Computed values

Formula  Space group  Functional  DOS near EF (about ±0.2 eV) [states/eV per atom]  Mean Fermi speed [10⁵ m/s]
rhombohedral Y2PdTe  #160  HSE12  0.261  4.917